First-principles data

With r²SCAN+rVV10, we obtain for C10H10Br2Cl6N2Sn [No. 14] a Cl 3p orbital occupancy per atom of 5.5 and an occupied Cl 3p band centre relative to the VBM of -1.08 eV.

Calculations on ScCoAs2 [P4/nmm] with r2SCAN yield an Im ε_inter at ħω = 3 eV of 12 and an Im ε_inter at ħω = 5 eV of 7.6.

Calculations on VNi2Pt2 [No. 15] with r2SCAN yield a magnitude of the Ni quadrupole coupling constant of 11.1 MHz and a highest Ni NQR frequency of 5.64 MHz.

Calculations on LaPt4In [No. 65] with r2SCAN yield a free-carrier plasma energy without interband screening of 4.37 eV, a minimum unscreened ħω_p over polarizations of 4.20 eV, an energy of the lowest plasmon mode of 11.44 eV, a −ε′/ε″ (633 nm) of 0.22, a total solar absorptance of an opaque surface of 38 % and a luminous transmittance of a 10 nm thick film of 23 %.

With r2SCAN, we obtain for Sc3Zr3FeTe2 [P-62m] a ⟨q_Bader⟩(Sc) of 1.31 e, a ⟨q_Bader⟩(Zr) of 0.65 e, a ⟨q_Bader⟩(Fe) of -2.39 e and a ⟨q_Bader⟩(Te) of -1.75 e.

Calculations on CaPdAl [No. 74] with r2SCAN yield an Im ε_inter at ħω = 0.5 eV of 71, an Im ε_inter at ħω = 0.75 eV of 56, an Im ε_inter at ħω = 1 eV of 27, an Im ε_inter at ħω = 1.25 eV of 19, an Im ε_inter at ħω = 1.5 eV of 15 and an Im ε_inter at ħω = 2 eV of 12.

With r2SCAN, we obtain for CaLa2RhO6 [P21/c] a dNN(Rh–O) of 1.99 Å, a dNN(Ca–O) of 2.27 Å and a dNN(La–O) of 2.40 Å.

With r2SCAN, we obtain for HfCrAl [No. 74] a ⟨q_Bader⟩(Hf) of 1.01 e, a ⟨q_Bader⟩(Cr) of -0.65 e and a ⟨q_Bader⟩(Al) of -0.36 e.

With r2SCAN, we obtain for ordered Zr0.75Ti0.25N [No. 166] a free-carrier plasma energy without interband screening of 7.05 eV, a minimum unscreened ħω_p over polarizations of 6.99 eV, an energy of the lowest plasmon mode of 3.11 eV, a spectral width of the transmission window above the plasmon of 0.00 eV, a −ε′/ε″ (633 nm) of 6.0 and a total solar absorptance of an opaque surface of 15 %.

With HSE06, we obtain for RbTlB2Cl8 [P-3] a calculated band-gap energy of 6.24 eV.

Calculations on Ce2InGe2 [No. 127] with r2SCAN yield a small-sphere absorption in water over the 400–700 nm range of 13 μm²/μm³ and a small-sphere absorption in water over the 700–1350 nm range of 4.5 μm²/μm³.

Calculations on LaNi2Rh [No. 166] with r2SCAN yield a principal component of the electric field gradient at the nickel site of 3.13 ×10²¹ V/m², an EFG asymmetry parameter η at the Ni site of 0.57, a magnitude of the Ni quadrupole coupling constant of 12.3 MHz and a highest Ni NQR frequency of 6.46 MHz.

With r²SCAN+rVV10, we obtain for PtRhS4 [C2/m] a DOS at EF of 0.27 per eV per atom.

Calculations on Ba3Pd4Au4 [No. 217] with r2SCAN yield a reflectance at 450 nm of 50 %, a reflectance at 550 nm of 53 %, a reflectance at 633 nm of 56 % and a reflectance at 650 nm of 57 %.

Calculations on RbCeCdS3 [No. 63] with HSE06 yield a calculated band-gap energy of 3.38 eV.

With r2SCAN, we obtain for Ba2PdZn3Sn4 [No. 115] a ⟨q_Bader⟩(Ba) of 1.25 e, a ⟨q_Bader⟩(Pd) of -0.75 e, a ⟨q_Bader⟩(Zn) of -0.13 e and a ⟨q_Bader⟩(Sn) of -0.34 e.